We ran harmonic transition-state theory on RPBE//rev-vdW-DF2 on the reaction SiHCl3* → SiCl3* + H* on Si-terminated tetragonal MoSi2(112) precovered with 16.9 F per nm² (1.24 nm² cell) (remark: the surface itself rearranges; the layer rearranges into a higher form than its reference, and a lower one may exist; may include a further rebuilding of the surface; further bonds break past the saddle) and found that its log10 of the backward rate constant in s⁻¹ (300 °C, per site at unit coverages) is -7.7 and its log10 of the reaction probability per collision from the gas (300 °C, if the layer doesn't block it) is -42.2.

When F-substituted rutile TiO2(110) (initially bare, 7.8 O/nm² replaced, 2 F per O) (1.15 nm² cell) is calculated with r2SCAN+rVV10 (remark: a rebuilt layer, which a real surface needn't reach; sensitive to the slab's thickness), the mean Bader charge before the modification (lifted surface Ti bonded to 4 F of the added atoms) is 2.34 e, the mean Bader charge after the modification (lifted surface Ti bonded to 4 F of the added atoms) is 2.41 e, the mean length of the intact back bonds to O before the modification (lifted surface Ti bonded to 4 F of the added atoms) is 1.817 Å and the mean length of the intact back bonds to O after the modification (lifted surface Ti bonded to 4 F of the added atoms) is 1.835 Å.

We ran r2SCAN on r2SCAN+rVV10 geometries on a free-standing ZrO2 slab (parent phase: polar orthorhombic Pca21, orientation: (111), cation layers: 5) (polar axis c, with 1 H2O taken up on each face per 46 Å² cell) (remark: not checked against measurements; includes the effect of the field from its faces' net charge; it may have no barrier to the lower form; only metastable) and found that its excess energy per surface area (mean of both faces, relative to the crystal and free H2O at 0 K) is 0.812 J/m² and its energy relative to the bulk monoclinic (P21/c) phase and free H2O at 0 K is 281.8 meV per cation.

When the gas-phase dissociative ionization e⁻ + RhMeCl → RhCl + CH3⁺ + 2 e⁻ is calculated with B2GP-PLYP-D3(BJ)//ωB97X-D3(BJ) (remark: not checked against measurements), the thermochemical threshold energy at 0 K is 11.92 eV.

When a Ga atom (with a share of the trapped electrons; neighbours O at 1.88, 1.98 and 2.04 Å; nearest metal Ga at 2.63 Å; 1.52 Å from the defect) at an O vacancy (charge 0; the missing O was bonded to 3 Ga; nearest metals Ga at 1.5 Å, Ga at 1.6 Å, Ga at 2.5 Å, Ga at 3.3 Å and Ga at 3.3 Å) in amorphous Ga2O3 is calculated with r2SCAN ΔSCF (remark: not checked against measurements; a learned potential made the glass), the core-level Ga 2p binding-energy shift (relative to its element's mean in the defect-free film) is -0.41 eV.

When gaseous Pd(allyl)(NH2) (name: (allyl)(amido)palladium) is calculated with ωB97M-V//ωB97X-D3(BJ), the C 2p share of the extra electron's orbital in the relaxed anion is 44 %, the Pd 4d share of the extra electron's orbital in the relaxed anion is 35 %, the N 2p share of the extra electron's orbital in the relaxed anion is 13 %, the share of the extra electron's orbital in the relaxed anion that lies outside the free atoms' occupied shells is 4 % and the root-mean-square radius of the extra electron's orbital in the relaxed anion is 2.1 Å.

When interstitial Na at the intrinsic stacking fault on (111) in InAs in F-43m (charge +1) is calculated with r2SCAN (VASP) (remark: not checked against measurements; uncertain by about 0.005 eV from the potential step across the fault), the segregation energy (on the lowest site in the fault, negative if bound, from the side of the polar fault on which the guest's energy is lower) is -0.254 eV.

We ran scalar-relativistic r2SCAN on an isolated system of one neutral sodium atom and one neutral cesium atom (lowest electronic state found, positive if the Cs end is positive) and found that its dipole moment (3.25 Å apart) is 4.60 D.

We ran r²SCAN on Re substituting for Mo at the Σ3 (111)[1-10] symmetric tilt grain boundary in bcc Mo (one Re atom per 0.17 nm² of boundary, pulled along its normal at 0 K with the lateral lattice held, 30-site bicrystal 4.5 Å across at its narrowest with boundaries 14 Å apart, strain counted from the clean bicrystal's length, tension positive) (remark: not fully relaxed) and found that its normal stress (at 20.25% strain) is 25.8 GPa and its normal stress (at 21% strain) is 24.2 GPa.

We ran GGA-PBEsol on the band of the symmetric Si-H stretch of SiH3 bonded to Si (one mode per cell) at the reacting site after the step Si2H6(g) → SiH3* + SiH3* (at neighbouring atoms of two dimers in one row (bare Si and bare Ge)) on Si(001)-2×1 with adsorbed H on all spectator sites (2.4 nm² cell) (remark: the product may have lower forms) and found that its mean length of the stretching bonds is 1.500 Å.

We ran r²SCAN on polar orthorhombic (Pca2_1) Hf0.5Zr0.5O2, Y on 6.25% of cation sites, Ti on 3.12% of cation sites, compensating O vacancies on 1.56% of O sites (stress-free, one quasi-random Zr15Hf14Y2TiO63 cell, lowest unconstrained path found for polarization reversal in 32 formula units) (remark: not checked against measurements) and found that its switching barrier is 26.1 meV per formula unit.

When the reaction BCl3 → BCl2* + Cl* on bare Si0.5Ge0.5(100) in the p(2×2) buckled-dimer reconstruction (1.22 nm² cell, gas at 10 Pa) is calculated with transition-state theory on rev-vdW-DF2//r2SCAN+rVV10 (remark: this method missed its lab check on sticking probabilities; no saddle was found; one random arrangement of the alloy), the log10 of the forward rate per site in s⁻¹, ignoring the reverse reaction (250 °C) is 4.3.

When a Si atom (bonded to 4 Si at 2.35 to 2.51 Å; 4.2 Å from the defect's centre; 6.7 Å into the Si from the interface) at interstitial H (charge -1; 9.1 Å into the Si from the interface) in a stack of Si(001)–SiO2 interface model 2 is calculated with r2SCAN ΔSCF on HSE06 geometries (remark: atoms' shifts narrowly missed their lab check; one small model of the interface; the frozen core made Si's shifts 12% too large in test molecules), the core-level Si 2p binding-energy shift (relative to the mean line inside the Si without the defect) is -0.78 eV.

When the V_Si–S complex in NiSi in Pnma, no. 62 is calculated with RPBE on rescaled r2SCAN geometries (remark: not checked against measurements), the log10 of the vacancies per host atom needed to trap half of the S (100 °C) is -49.9, the log10 of the vacancies per host atom needed to trap half of the S (400 °C) is -27.8 and the log10 of the vacancies per host atom needed to trap half of the S (800 °C) is -17.6.

We ran HSE06 ΔSCF on r2SCAN geometries on the O-P pair (O_i–P_Si) in β-Si3N4 (charge -1, atom: P with 1 O at 1.49 Å and 3 N at 1.66 to 1.69 Å, part of the defect) (remark: such values missed their lab check, which had only other elements) and found that its core-level P 2p binding-energy shift (relative to P on Si's site at charge +1) is -1.77 eV.

When SiBrCl2 adsorbed on Si-terminated Mo3Si(110) is calculated with rev-vdW-DF2 (remark: this method missed its lab check), the formation energy (against HCl(g), SiH4(g), HBr(g) and H2(g)) is -3.86 eV.

We ran scalar-relativistic MP2 on the isolated neutral Re–Re diatomic system (lowest electronic state found, relative to the separate atoms) (remark: not checked against measurements) and found that its interaction energy (0.5 Å apart) is 5214.0 eV.

We ran GGA-PBEsol on antisite mixing between the sublattices of Al3Ni in Pnma, no. 62 (long-range order parameter 0.00, where 1 is ordered and 0 random) (remark: the lattice partly rebuilt itself on relaxing; a cell changed shape, which a film might not allow) and found that its density is 3.93 g/cm³ and its volume change from the perfect crystal with as many sites (uncertain by 0.5 points or more) is 2.4 %.

We ran PBEsol + Landauer transport on H guest atoms at the symmetric (10-13)[1-210] tilt boundary of hcp Ru (interstitial, 4.5 solute atoms per nm²) (remark: the same calculation in r2SCAN missed its lab check on pure metals' clean boundaries; may not be converged) and found that its specific resistance added to the clean boundary's is 0.026 fΩ m², its specific resistance is 0.347 fΩ m², its mean electron reflection probability is 37.7 % and its Landauer conductance per area is 1.088 ×10¹⁵ S/m².

We ran r²SCAN on a Mn-on-C substitution in 3C-SiC and found that its unpaired electrons (charge +2) is 3, its unpaired electrons (charge +1) is 2, its unpaired electrons (charge 0) is 1, its local moment on the Mn atom (charge +2, in its PAW sphere) is 2.54 μB, its local moment on the Mn atom (charge +1, in its PAW sphere) is 1.93 μB and its local moment on the Mn atom (charge 0, in its PAW sphere) is 1.22 μB.

When substitutional O2 on the S site in freestanding single-layer 1T-SnS2 is calculated with r2SCAN+rVV10 (remark: such values missed their lab check), the transition level above valence band (+2/0) is 0.11 eV, the transition level below conduction band (+2/0) is 1.85 eV and the transition level relative to the vacuum level (+2/0) is -7.01 eV.

When PF3 on the mixed aluminum/nickel-terminated NiAl (110) surface is calculated with optB88-vdW//rev-vdW-DF2 (remark: the same calculation in rev-vdW-DF2 missed its lab check on binding energies), the harmonic free energy of adsorption at 10 Pa (200 °C) is 0.25 eV, the harmonic free energy of adsorption at 10 Pa (300 °C) is 0.50 eV and the harmonic free energy of adsorption at 10 Pa (400 °C) is 0.74 eV.

We ran r²SCAN on an In atom (bonded to 6 O at 2.07 to 2.28 Å) in amorphous In2O3 (defect-free, quenched sample 4) (remark: such values missed their lab check, which had only other elements; a learned potential made the glass) and found that its quadrupole coupling C_Q of ¹¹⁵In is -192 MHz and its field-gradient asymmetry η is 0.61.

When an O atom (neighbours Zn at 2.02 Å (which has 4 O), Zn at 2.04 Å (4 O), In at 2.18 Å (5 O), In at 2.21 Å (6 O)) in amorphous In-Ga-Zn oxide (In:Ga:Zn = 5:1:3) (defect-free, quenched sample 3, 1 eV broadening, energy scale calibrated to ZnO's measured peak) is calculated with r2SCAN with a full core hole (remark: such values missed their lab check; a learned potential made the glass), the onset of the O K-edge absorption (where the cross-section reaches 0.25 Mb) is 531.56 eV, the centroid of the O K-edge absorption (over 528 to 548 eV) is 538.44 eV, the peak energy of the O K-edge absorption (1st of 5 peaks) is 533.0 eV, the peak energy of the O K-edge absorption (2nd of 5 peaks) is 535.6 eV, the peak energy of the O K-edge absorption (3rd of 5 peaks) is 539.1 eV and the peak energy of the O K-edge absorption (4th of 5 peaks) is 543.4 eV.

When the gas-phase reaction SiF3(NHEt) → SiF3 + NHEt is calculated with a collision-limit estimate on r2SCAN-D4//PBE0-D3(BJ) (remark: not checked against measurements), the log10 of an upper bound on the high-pressure rate constant in s⁻¹ (200 °C) is -29.2, the log10 of an upper bound on the high-pressure rate constant in s⁻¹ (300 °C) is -20.7 and the log10 of an upper bound on the high-pressure rate constant in s⁻¹ (400 °C) is -14.8.

When the TaO(OH)2-NHTaO(OH)2 + H3O⁺ acid hydrolysis reaction (aq, Ta–N cleavage, cluster model of oxidized Ta nitride surface) (3 further explicit waters, etchant at 1 mol/L, hydrolysis) is calculated with ωB97M-V/C-PCM//B3LYP-D4 (remark: this method missed its lab check; the metal has fewer neighbors than in many solids, so may react far more easily than its film; the metal may hold too few waters; ωB97M-V's barriers on metals are below measured ones; forms with a further bridge, which can be much lower, were left out), the Gibbs energy barrier at 25 °C (largest rise from the reactants or any minimum reached first) is 50.0 kJ/mol and the log10 of the Eyring rate per bond in s⁻¹ (25 °C, 1 mol/L of etchant) is 4.0.

We ran HSE06 on r2SCAN geometries on an O atom (bonded to 2 In and 1 Ga; 2.97 Å from the defect) at an O vacancy (charge 0; the missing O was bonded to 2 Ga and 1 Zn; nearest metals Ga at 1.4 Å, Ga at 1.5 Å, Zn at 2.8 Å, In at 2.9 Å and In at 3.4 Å) in amorphous InGaZnO4 (remark: such values missed their lab check; a learned potential made the glass; includes a lasting rearrangement of the glass) and found that its quadrupole coupling C_Q of ¹⁷O is 6.07 MHz.

When a Nb-on-Zr substitution in ordered PbZr0.5Ti0.5O3 in R3m, no. 160 is calculated with HSE (remark: the carriers may be the host's own; a charge may not be stable; this method missed its lab check), the lowest stable charge is -1 e.

When free-standing α-Al2O3 in the corundum structure (R-3c, (01-12) slab, thickness = 8 cation layers) (indexed on a 4.8 × 4.8 × 13.0 Å cell, with 3 H2O taken up on each face per 24 Å² cell) is calculated with PBEsol on r2SCAN+rVV10 geometries (remark: not checked against measurements), the energy relative to the bulk α (corundum, R-3c) phase and free H2O at 0 K is -142.6 meV per cation.

When the 13 O atoms (those within 4 Å of the defect) at an O vacancy (charge 0; the missing O was bonded to 2 In and 2 Ga; nearest metals Ga at 1.5 Å, In at 1.9 Å, In at 2.3 Å, Ga at 2.5 Å and Ga at 3.4 Å) in amorphous InGaO_x (In/Ga = 1/2) is calculated with r²SCAN (remark: not checked against measurements; a learned potential made the glass), the mean initial-state O 1s binding-energy shift (relative to the same atoms without the defect) is 0.04 eV.

When the gas-phase dissociative ionization e⁻ + SnMeCl3 → SnMeCl2⁺ + Cl + 2 e⁻ is calculated with B2GP-PLYP-D3(BJ)//ωB97X-D3(BJ) (remark: not checked against measurements), the thermochemical threshold energy at 0 K is 11.50 eV.

When Mg_Al at the (110) APB in AlAs in F-43m, no. 216 (after sliding sideways from the ideal structure, charge -1) is calculated with r²SCAN (remark: not checked against measurements; the reference site may not be converged), the segregation energy (on the site nearest the fault plane, negative if bound) is 0.656 eV and the segregation energy (on the lowest site near the fault, negative if bound) is -0.086 eV.